PbGeBr6 [P312]; SevenNet-l3i5+D3(BJ) (machine-learned potential); G$_{VRH}$: 3.04 GPa; isotropic Young's modulus in the Voigt–Reuss–Hill (VRH) scheme: 8.35 GPa; second-order elastic constant C$_{11}$: 18.37 GPa; second-order elastic constant C$_{12}$: 12.44 GPa; second-order elastic constant C$_{13}$: 4.33 GPa; second-order elastic constant C$_{33}$: 21.63 GPa
VNbO$_{4}$ [Cmmm]; DFT-PBEsol; average DOS within approximately ±0.2 eV of the Fermi level: 0.564 states/eV per atom; spin polarization near the Fermi level: 82.70 %; largest on-site spin moment: 1.485 μ_B